First-principles data

Q: What does r2SCAN give for LaFeSiH (P4/mmm)?
A: The volume is 16.6 A^3/atom.

Q: What does r2SCAN+rVV10 give for caesium sulfide (P6$_3$/mmc)?
A: The net magnetization is 0.00 μB/atom.

Task: estimate the r2SCAN result for a (11$\bar{2}$6)-oriented Mn$_2$Ti$_4$Mg surface (R$\bar{3}$m).
Answer: electron work function 3.50 eV

Task: estimate the r2SCAN+U+rVV10 result for CrSnSeO4 (R-3m).
Answer: volume 12.9 A^3/atom

Task: estimate the r2SCAN+rVV10 result for SbB$_2$O$_3$F$_3$ (C2).
Answer: calculated density 3.72 g/cm³, formation energy with respect to competing phases 32 meV/atom and cohesive energy 5.47 eV/atom

Q: What does r2SCAN give for ZnCrV (P4/nmm)?
A: The calculated density is 6.76 g/cm³, the cohesive energy is 3.18 eV/atom and the DOS(E$_F$) is 0.382 per eV per atom.

Task: estimate the r2SCAN+rVV10 result for MgAgLaSe$_3$ (Pc).
Answer: net magnetization 0.00 μB/atom

Task: estimate the PBEsol+DMFT at 600 K with J = 0.5 eV and a fixed double counting, paramagnetic result for Co2CrSi (Fm-3m) (j: 0.5, double counting: fixed, bands: pbesol, kelvin: 600).
Answer: PM-state E$_{gap}$ (DMFT) 0.0 eV, DMFT mass enhancement 1/Z 2.20, linear specific-heat coefficient γ (DMFT, per f.u.) 57.9 mJ/(mol K²), largest screened local moment along one axis from paramagnetic DMFT 1.53 Bohr magnetons and maximum instantaneous local moment along a single axis (DMFT) 2.33 Bohr magnetons

Task: estimate the r2SCAN result for Al$_8$Fe$_4$Zr (I4/mmm).
Answer: volume 14.1 A^3/atom

Task: estimate the r2SCAN result for Mg2ZrO3 (P31m).
Answer: calculated density 4.89 g/cm³, formation energy with respect to competing phases 107 meV/atom, cohesive energy 5.78 eV/atom and DOS(E$_F$) 0.06 per eV per atom

Task: estimate the r2SCAN+rVV10 result for MgAuInS2 (C2/m).
Answer: calculated density 6.66 g/cm³, formation energy with respect to competing phases 50 meV/atom, cohesive energy 3.82 eV/atom and DOS(E$_F$) 0.09 per eV per atom

Task: estimate the r2SCAN+rVV10 result for Ni$_2$Bi$_2$S$_5$ (C2/m).
Answer: volume 19.7 A^3/atom

Q: What does r2SCAN give for a (201)-oriented AlNaTe$_2$ surface (C2/m) (remark: perhaps lowered by a distortion)?
A: The surface energy per unit area is 0.12 J/m2.

Q: What does PBEsol give for Y2CdTi2S7 (C2/m)?
A: The calculated density is 4.43 g/cm³, the formation energy with respect to competing phases is 121 meV/atom and the DOS(E$_F$) is 0.36 per eV per atom.

Task: estimate the r2SCAN result for Ca2Nb3W3O18 (P-3m1) (remark: the magnetic order is undecided).
Answer: maximum on-site magnetic moment 0.11 Bohr magnetons, μ_0M_s 0.03 T and magnitude of the spin polarisation P at the Fermi energy 68 %

Q: What does HSE06 give for NpPaBiO$_6$ (P3m1)?
A: The volume is 13.6 A^3/atom.

Q: What does r2SCAN+rVV10 give for MgSb$_2$Te$_4$ (P$\bar{3}$m1)?
A: The calculated density is 5.37 g/cm³, the formation energy with respect to competing phases is 117 meV/atom and the cohesive energy is 2.76 eV/atom.

Q: What does r2SCAN give for Li$_3$O (Fd$\bar{3}$m)?
A: The volume is 14.7 A^3/atom.

Task: estimate the r2SCAN+U result for monoclinic Ni2MgCuO4 (#12).
Answer: ΔE$_f$ -1.56 eV/atom

Q: What does r2SCAN+U give for MoNi$_6$O$_8$ (Fm$\bar{3}$m)?
A: The ΔE$_f$ is -1.29 eV/atom.

Q: What does r2SCAN give for CsTe$_3$I (P4/nmm)?
A: The volume is 47.1 A^3/atom.

Q: What does r2SCAN+rVV10 give for Ca8CoBi3N3 (P4/mmm)?
A: The B$_0$ is 61 GPa.

Q: What does r2SCAN+U, by a search for non-collinear orders give for BaCuO2 (P6/mmm)?
A: The net magnetisation with non-collinear spins allowed is 0.00 μB per formula unit.

Task: estimate the r2SCAN result for In$_4$ScN$_5$ (Pm).
Answer: net magnetization 0.00 μB/atom